Simulation summary

Formula  Symmetry  System  Method  Result
Hf5Pt3  P6_3/mcm  neutral missing Hf atom (8-fold site), 32-atom cell  r2SCAN meta-GGA  electronic DOS in a window of about ±0.4 eV centered on the Fermi energy 0.743 states/eV per atom
BaN3W  C2/m  (110) surface plane, 14.9 Å film  optB88-vdW  computed bandgap energy 1.32 eV
F6MoSr  P312  neutral F self-interstitial, 24-atom cell, from the pure elements  r2SCAN meta-GGA  E_f -2.89 eV
AlCaCu  I4/mmm  -  HSE06 hybrid DFT  computed bandgap energy 0.00 eV
L10 AlTi  -  Cr substituting for Al, 1 in 16  r²SCAN+rVV10  electronic DOS in a window of about ±0.4 eV centered on the Fermi energy 0.816 states/eV per atom
AuBr4Tl  C2/m  Ga substituting for Tl, 12.5% Ga  HSE06 hybrid DFT  computed widest DOS gap near the Fermi level E_F 1.468 eV; computed HOMO-LUMO gap 1.468 eV
Al4AsP2Sb  P3m1  -  r²SCAN+rVV10  electron effective mass 0.37 m_0
GeO4Zn2  R-3  neutral missing O atom (site 2 of 4), 42-atom cell, from the pure elements  GGA-PBEsol  E_f 3.79 eV
Au4Ba2GaZn3  P-4m2  neutral missing Zn atom (5-fold site), 30-atom cell  r2SCAN meta-GGA  average outward displacement of the defect's nearest neighbors -0.116 Å; largest displacement of a host atom 0.305 Å
Hf3VZn8  Cm  Al substituting for Zn (site 2 of 4), 1 in 24  GGA-PBEsol  electronic DOS in a window of about ±0.4 eV centered on the Fermi energy 0.698 states/eV per atom; spin polarization P close to the Fermi level -18.84 %; total spin magnetic moment of the cell 5.089 Bohr magnetons; maximum site-projected spin moment 2.030 Bohr magnetons
Au2AgZn  P4/mmm  (110) surface, 6.3 Å film  r²SCAN+D3(BJ)  E_surf 1.33 J/m²
AlZnZr2  I4/mmm  Pb substituting for Al, 1 in 8  r²SCAN+rVV10  electronic DOS in a window of about ±0.4 eV centered on the Fermi energy 0.686 states/eV per atom